DFT results

Q: What does HSE06 on r2SCAN geometries give for an In atom (with a share of the trapped electrons; neighbours O at 2.03, 2.19 and 2.20 Å; nearest metal In at 2.77 Å; 1.98 Å from the defect) at an O vacancy (charge 0; the missing O was bonded to 3 In and 1 Zn; nearest metals In at 1.5 Å, In at 2.0 Å, Zn at 2.8 Å, In at 2.8 Å and In at 3.3 Å) in InGaZnO4 in a low-density amorphous state at 5.24 g/cm³ (remark: such values missed their lab check, which had only other elements; a learned potential made the glass)?
A: The quadrupole coupling C_Q of ¹¹⁵In is -425 MHz and the field-gradient asymmetry η is 0.15.